When the band of the symmetric B-H stretch of BH2 bonded to two Ge (one mode per cell) at the reacting site after the step BH3(g) → BH2* + H* (at the two atoms of one dimer (bare Ge and bare Ge)) on (2×1) reconstruction of clean Si(001) (lateral cell size 2.4 nm²) is calculated with DFT-PBEsol (remark: not checked against measurements; the product may have lower forms; rough, from few k-points), the total in-plane IR intensity per cell (both components added) is 0.2 km/mol.

We ran r2SCAN+rVV10 on the band of the Si-O stretch of OH bonded to Si (mixed with the motion of the slab's own bonds; the lower in wavenumber of 2 such; 2 modes per cell) at the reacting site after the step O-H* + O-HfCl3* → (O)2HfCl2* + HCl (earlier: HfCl4 binds at O-H and loses Cl as HCl) on amorphous SiO2 with a surface OH density of 4.1 nm⁻² (lateral cell size 1.5 nm²) (remark: not checked against measurements; one small patch, and a learned potential made the glass; the product may have lower forms) and found that its IIR per cell (E ⊥ surface) is 20 km/mol.